## zinc blende SiGe [#216], Si monovacancy, an ordered alloy, charge +1, spin 1/2, about C3v symmetry, nucleus: Si with 4 Ge at 2.40 to 2.41 Å, 9.82 Å from the atom with the most spin, mean of 3 alike
HSE06 hybrid DFT results
remark: sensitive to the k-mesh; rough, as it's sensitive to the k-mesh; the isotropic part lacks core polarization
Si-29 contact hyperfine constant: -1.93 MHz
axial component b of the ²⁹Si hyperfine tensor (A∥ = a + 2b): -0.82 MHz

## polar orthorhombic (Pca21) Hf0.5Zr0.5O2, (011) film at -1% biaxial strain, one quasi-random Hf16Zr16O64 cell, single domain, axis 1 the long one and 3 along the polarization as counted from fluorite
DFT-LDA results
remark: not checked against measurements
C44: 92 GPa
C55: 102 GPa
C66: 143 GPa

## subsurface hydrogen occupying an interstitial position in Ir(100), 1.7 H atoms/nm², most stable site 2.15 to 4.3 Å deep
RPBE on rescaled rev-vdW-DF2 geometries results
remark: the same calculation in rev-vdW-DF2 missed its lab check on pure metals; the real surface reconstructs, unlike this one; reference state: not fully relaxed
energy relative to adsorbed H: 1.54 eV

## atomic I adsorbed on Ru/Si-terminated CsCl-type RuSi(110)
rev-vdW-DF2 results
shortest I–Ru bond length between adsorbate and surface: 2.83 Å

## sp²-bonded a-BN, reaction B-N + HF → B-F + H-N of one molecule with one B-N bond, lowest found in a search over such bonds
rev-vdW-DF2 on r2SCAN+rVV10 geometries results
remark: barely checked against measurements; the glass is a bond-switching model; probably about 0.2 eV too low, to judge by coupled cluster on molecules; the molecule may have easier ways to react
relative TS energy ΔETS (w.r.t. the gas-phase reactant and guest-free glass): -0.53 eV

## reaction C2H4* → 2 CH2* on Al-terminated θ-CuAl2(001)
optB88-vdW//rev-vdW-DF2 results
remark: not checked against measurements
reaction energy with each species adsorbed separately: -0.69 eV

## Ta [Im-3m], Y on Ta's site at the top of the slip by 1/2[1-11] on (110)
r2SCAN meta-GGA results
remark: not checked against measurements
E_seg at the site nearest the fault plane, negative for binding: -0.561 eV
change in fault energy per 1% of sites, estimated for a dilute random solid solution: -21.6 mJ/m²

## low-density amorphous InGaZnO4 (4.75 g/cm³), Ga atom (neighbours O at 1.83, 1.85 and 1.85 Å; H at 1.71 Å; nearest metal In at 2.95 Å; 1.71 Å from the defect) at an O vacancy holding one H (charge +1; as H on metal; the missing O was bonded to 2 In, 1 Ga and 1 Zn; nearest metals Ga at 2.0 Å, In at 2.0 Å, In at 2.5 Å, Zn at 2.8 Å and Zn at 3.5 Å)
r2SCAN meta-GGA results
remark: such values missed their lab check; a learned potential made the glass
⁷¹Ga quadrupolar coupling constant C_Q: 16.8 MHz
EFG asymmetry parameter η: 0.32

## amorphous InGaO_x (In/Ga = 1/1), O atom (bonded to 1 In and 2 Ga; 3.22 Å from the defect) at an O vacancy holding one H (charge -1; as H on metal; the missing O was bonded to 2 In and 1 Ga; nearest metals In at 1.8 Å, In at 2.1 Å, Ga at 2.1 Å, In at 3.7 Å and Ga at 3.7 Å)
HSE06 on r2SCAN geometries results
remark: such values missed their lab check; a learned potential made the glass; metals trap two of the electrons, and in HSE06 such forms are almost never as stable as charge +1
¹⁷O QCC (C_Q): 5.23 MHz

## aqueous cleavage of the Si-Si bond of Si(OH)-Si across the dimer of a nine-atom cage cut from Si(100) and capped with H (a cluster model of silicon) by water, 3 further explicit waters, in pure water, direct path with no adduct
ωB97M-V/SMD//B3LYP-D4 results
remark: this method missed its lab check; a lower path may exist
activation free energy at 25 °C (largest rise from the reactants or any earlier minimum): 77.8 kJ/mol
log10 of the Eyring rate constant per bond (s⁻¹) in pure water at 25 °C: -0.8

## free-standing (01-11) film of 6 cation layers cut from hexagonal (P-3m1) La2O3, indexed on a 3.9 × 3.9 × 6.1 Å cell, bare
r2SCAN on r2SCAN+rVV10 geometries results
remark: not checked against measurements
E_surf (mean of both faces): 0.8 J/m2
energy relative to the bulk hexagonal (P-3m1) phase: 213.9 meV per cation
absolute electrostatic potential energy difference between the vacuum regions on either side of the slab: 0.00 eV

## C dangling bond (three Si back bonds) near the interface of SiO2 with the polar faces of 4H-SiC, 0.8 Å into the 4H-SiC from interface 2, the C face, (000-1), of 4H-SiC against SiO2, total charge 0, reaction: C-F + H2O → C-OH + HF
HSE06 hybrid DFT results
remark: one path at one site in one model; not checked against measurements
energy of the transition state relative to the final state: 3.88 eV